formula	symmetry	system	theory	remark	result
Mo2CSi	P-6m2	(11-20) surface, 7.4 Å film	MS-B86bl	-	electronic density of states near the Fermi level (within about 0.2 eV) 0.549 states/eV per atom
AuMg2Sn(110)	P4/mmm, tetragonal	6.9 Å thin film	MS-B86bl	-	work function φ 4.02 eV
BaMgS2O8	R-3	-	MACE-MPA-0 (machine-learned potential)	-	elastic stiffness constant C44 32.15 GPa; Poisson's ratio ν_H in the Hill approximation 0.234; longitudinal sound speed in the polycrystalline material 5.067 km/s; S-wave velocity of the polycrystalline material 2.987 km/s; Debye temperature derived from elastic moduli 416.5 K
Al2RhRu(110)	Fm-3m, cubic	10.5 Å thin film	MVS	-	work function φ 4.74 eV
Li3TaO4	Pmn21	-	LDA	doubtful: it includes the strain energy of another functional's geometry	enthalpy of formation -2.71 eV atom⁻¹
AlK2NaP2	Ibam, orthorhombic	Sr_K center, 1 out of 8	HSE06	doubtful: the moment doesn't fit the electron count, so bands are partly filled on this k-mesh	calculated largest spacing between adjacent energy levels near the Fermi level 1.950 eV; calculated HOMO-LUMO gap 0.000 eV; M_tot per cell 0.750 Bohr magnetons; largest local magnetic moment (spin contribution) 0.048 Bohr magnetons
Li3SbNi2O6	C2/m	-	PBEsol	-	calculated largest spacing between adjacent energy levels near the Fermi level 1.255 eV; calculated HOMO-LUMO gap 1.255 eV
AlMgZr(10-10)	P-62m, hexagonal	13.6 Å thin film	r2SCAN+rVV10	-	electronic density of states near the Fermi level (within about 0.2 eV) 0.768 states/eV per atom